DFT results

formula & space group & case & functional & remark & result \\
\hline
quartz-type germanium dioxide & - & Cd substitutional on Ge (Cd_Ge), 16.7% Cd & DFT (PBEsol) & - & total spin magnetic moment of the cell 2 Bohr magnetons; maximum spin magnetic moment on a single atom 0.413 Bohr magnetons \\
scheelite-type BaWO4 & I41/a & Ru substituting for W, 25% Ru & PBEsol+SOC & - & total spin magnetic moment of the cell 1.995 Bohr magnetons; maximum spin magnetic moment on a single atom 1.027 Bohr magnetons; max. abs. orbital moment on a single atom 0.061 Bohr magnetons \\
Ba2CePtO6 & Fm-3m & neutral Ce vacancy, 40-atom cell & DFT (PBEsol) & doubtful: the moment doesn't fit the electron count, so bands are partly filled on this k-mesh & total spin magnetic moment of the cell 3.349 Bohr magnetons; maximum spin magnetic moment on a single atom 0.303 Bohr magnetons \\
BN₄PSi & R3, No. 146 & neutral missing P atom (v_P), 49-atom cell & DFT-LDA & - & total spin magnetic moment of the cell 1 Bohr magnetons; maximum spin magnetic moment on a single atom 0.706 Bohr magnetons \\
RbBrCl2 & P63/mmc & Se substituting for Br, 1 in 8 & DFT-LDA & - & total spin magnetic moment of the cell 1 Bohr magnetons; maximum spin magnetic moment on a single atom 0.347 Bohr magnetons \\
Ga₃InSTe₃ & P3m1, No. 156 & neutral missing Ga atom (v_Ga) (site 2 of 3), 32-atom cell & PBE0 & doubtful & total spin magnetic moment of the cell 0.500 Bohr magnetons; maximum spin magnetic moment on a single atom 0.076 Bohr magnetons \\
AlH₅K₂ & P4/mmm, No. 123 & Si substitutional on Al (Si_Al), 1 in 4 & DFT-LDA & doubtful & total spin magnetic moment of the cell 0.194 Bohr magnetons; maximum spin magnetic moment on a single atom 0.012 Bohr magnetons \\
As₂Ga₃InN₂ & P3m1, No. 156 & neutral missing In atom (v_In), 32-atom cell & HSE06 hybrid DFT & doubtful & total spin magnetic moment of the cell 0.000 Bohr magnetons; maximum spin magnetic moment on a single atom 0.000 Bohr magnetons \\
ScZnCrO4 & Imma & F substituting for O (next to 2 Cr, 1 Sc and 1 Zn), 1 in 16 & DFT (PBEsol) & doubtful & total spin magnetic moment of the cell 0.004 Bohr magnetons; maximum spin magnetic moment on a single atom 2.617 Bohr magnetons \\
CsKIn2I4 & P2/m & neutral In vacancy (site 2 of 2), 32-atom cell & N12 & - & total spin magnetic moment of the cell 0.998 Bohr magnetons; maximum spin magnetic moment on a single atom 0.115 Bohr magnetons \\
KLi₂SbSe₄ & I4̄2m, No. 121 & Bi substitutional on Se (Bi_Se), 1 in 16 & rSCAN & doubtful & total spin magnetic moment of the cell 0.333 Bohr magnetons; maximum spin magnetic moment on a single atom 0.139 Bohr magnetons \\
BaV3O8 & P21/m & N substituting for O (site 3 of 6), 1 in 32 & r2SCAN meta-GGA & - & total spin magnetic moment of the cell 3 Bohr magnetons; maximum spin magnetic moment on a single atom 0.588 Bohr magnetons \\
N₂NaTa & I4̄2d, No. 122 & neutral missing N atom (v_N), 32-atom cell & r2SCAN+D3(BJ)-ATM & - & total spin magnetic moment of the cell 1 Bohr magnetons; maximum spin magnetic moment on a single atom 0.084 Bohr magnetons \\
BiBr₆CdCs & P312, No. 149 & In substitutional on Cd (In_Cd), 1 in 6 & DFT (PBEsol) & - & total spin magnetic moment of the cell 1 Bohr magnetons; maximum spin magnetic moment on a single atom 0.362 Bohr magnetons \\
CuFrO & Cmcm, No. 63 & F substitutional on O (F_O), 12.5% F & r2SCAN+rVV10 & doubtful & total spin magnetic moment of the cell 0.259 Bohr magnetons; maximum spin magnetic moment on a single atom 0.032 Bohr magnetons \\
Cu2HgSnTe4 & I-42m & Mo substituting for Hg, 1 in 4 & r2SCAN+D3(BJ)-ATM & doubtful: the moment doesn't fit the electron count, so bands are partly filled on this k-mesh & total spin magnetic moment of the cell 1.521 Bohr magnetons; maximum spin magnetic moment on a single atom 1.089 Bohr magnetons \\
Hf3Zr2S9Se & P3m1 & Cl substituting for S (site 7 of 9), 1 in 27 & r2SCAN+rVV10 & doubtful & total spin magnetic moment of the cell 0.487 Bohr magnetons; maximum spin magnetic moment on a single atom 0.073 Bohr magnetons \\
diindium pentatelluride & P1, No. 1 & Mn substitutional on In (Mn_In) (site 2 of 2), 1 in 8 & rVV10 & - & total spin magnetic moment of the cell 4 Bohr magnetons; maximum spin magnetic moment on a single atom 3.811 Bohr magnetons \\
Mo₂S₇TeW₂ & Pm, No. 6 & Bi substitutional on Mo (Bi_Mo) (next to 5 S and 1 Te), 1 in 4 & TASK & doubtful & total spin magnetic moment of the cell 0.324 Bohr magnetons; maximum spin magnetic moment on a single atom 0.193 Bohr magnetons \\
Al₅Ga₃N₇P & P3m1, No. 156 & Si substitutional on Al (Si_Al) (site 2 of 5), 1 in 15 & PBEsol+D3(BJ) & doubtful & total spin magnetic moment of the cell 0.005 Bohr magnetons; maximum spin magnetic moment on a single atom 0.000 Bohr magnetons \\
CSi₁₁ & Pmm2, No. 25 & neutral missing Si atom (v_Si) (site 7 of 7), 48-atom cell & MS1 & doubtful: the moment doesn't fit the electron count, so bands are partly filled on this k-mesh & total spin magnetic moment of the cell 1.788 Bohr magnetons; maximum spin magnetic moment on a single atom 0.282 Bohr magnetons \\
wurtzite indium arsenide & P6₃mc, No. 186 & Se substitutional on In (Se_In), 1 in 18 & DFT (PBEsol) & doubtful: the moment doesn't fit the electron count, so bands are partly filled on this k-mesh & total spin magnetic moment of the cell 0.749 Bohr magnetons; maximum spin magnetic moment on a single atom 0.168 Bohr magnetons \\
Cd5HgSe6 & R3 & Bi substituting for Se (site 3 of 4), 1 in 12 & DFT-LDA & doubtful & total spin magnetic moment of the cell 0.001 Bohr magnetons; maximum spin magnetic moment on a single atom 0.000 Bohr magnetons \\
α-strontium metatantalate & - & Hf substitutional on Sr (Hf_Sr), 1 in 4 & r2SCAN meta-GGA & doubtful: the moment doesn't fit the electron count, so bands are partly filled on this k-mesh & total spin magnetic moment of the cell 0.667 Bohr magnetons; maximum spin magnetic moment on a single atom 0.121 Bohr magnetons \\
AlB₃N₄ & P4̄3m, No. 215 & neutral missing Al atom (v_Al), 64-atom cell & PBEsol+SOC & - & total spin magnetic moment of the cell 2.999 Bohr magnetons; maximum spin magnetic moment on a single atom 0.450 Bohr magnetons; max. abs. orbital moment on a single atom 0.000 Bohr magnetons \\
CClO₂Pb & C2/m, No. 12 & P substitutional on C (P_C), 1 in 8 & r2SCAN meta-GGA & - & total spin magnetic moment of the cell 1 Bohr magnetons \\
paratellurite (tellurium dioxide) & - & Li substitutional on Te (Li_Te), 6.25% Li & PBEsol+D3(BJ) & - & total spin magnetic moment of the cell 1 Bohr magnetons; maximum spin magnetic moment on a single atom 0.135 Bohr magnetons \\
ferroelectric lithium niobate & R3c, No. 161 & As substitutional on Li (As_Li), 1 in 8 & r2SCAN+D3(BJ) & doubtful: the moment doesn't fit the electron count, so bands are partly filled on this k-mesh & total spin magnetic moment of the cell 0.741 Bohr magnetons; maximum spin magnetic moment on a single atom 0.138 Bohr magnetons \\
YSeF & P21/m & P substituting for Se (site 1 of 4), 6.25% P & r2SCAN+D3(BJ) & - & total spin magnetic moment of the cell 1 Bohr magnetons; maximum spin magnetic moment on a single atom 0.557 Bohr magnetons \\
CaPd₃S₄ & Pm3̄n, No. 223 & P substitutional on S (P_S), 1 in 16 & DFT-LDA & doubtful: the moment doesn't fit the electron count, so bands are partly filled on this k-mesh & total spin magnetic moment of the cell 0.778 Bohr magnetons; maximum spin magnetic moment on a single atom 0.384 Bohr magnetons \\
BaAs2 & Pc & Pb substituting for As (site 4 of 6), 1 in 24 & BEEF-vdW & - & total spin magnetic moment of the cell 0.997 Bohr magnetons; maximum spin magnetic moment on a single atom 0.163 Bohr magnetons \\
Cr₂NiS₄ & Fd3̄m, No. 227 & neutral missing S atom (v_S), 28-atom cell & HSE06 hybrid DFT & doubtful & total spin magnetic moment of the cell 18 Bohr magnetons; maximum spin magnetic moment on a single atom 3.096 Bohr magnetons \\